Calculated properties

PBEsol gives NbWAl10 (space group P312) (+0.75% isotropic strain within the (0001) plane) a cell volume per atom of 16 A^3/atom.
PET-OMAD-S (machine-learned potential) gives GeSi3C4 (space group R3m) (under 20 GPa) a cell volume per atom of 10 A^3/atom.
PBEsol gives SnGe (space group F-43m) a cell volume per atom of 29 A^3/atom.
MACE-MPA-0 (machine-learned potential) gives Y2ScAlO6 (space group P-6m2) a cell volume per atom of 13 A^3/atom.
PBEsol predicts that Rb3NbSe4 (space group I-42m) has a cell volume per atom of 45 A^3/atom.
PBEsol gives NaLiSc2Hf4O12 (space group Pm) a cell volume per atom of 12 A^3/atom.
PBE predicts that MgZnO2 (space group P3m1) (P3m1 order with 50% unlike pairs) has a cell volume per atom of 12 A^3/atom.
PBEsol predicts that Sn3Si7C2 (space group P3m1) (under 2 GPa) has a cell volume per atom of 20 A^3/atom.
rev-vdW-DF2 predicts that In4AlSb5 (space group R3m) has a cell volume per atom of 35 A^3/atom.
PBE+U predicts that Eu3Pt7C2 (space group R-3m) has a cell volume per atom of 17 A^3/atom.
PBE gives Zn4Se3S (space group Pm-3m) a cell volume per atom of 19 A^3/atom.
PET-OMat-S (machine-learned potential) predicts that PtCo3SiS2 (space group R-3m) (under 5 GPa) has a cell volume per atom of 13 A^3/atom.